At the DFT (r2SCAN) level, the (110) Ag2AuIn2Pd2 surface (C2/m) (11.3 Å film) shows an E_vac − E_F of 4.1 eV.
According to HSEsol, the (0001) MnPt3 surface (P63/mmc) (6.8 Å film) (remark: doubtful) has an E_vac − E_F of 5.4 eV.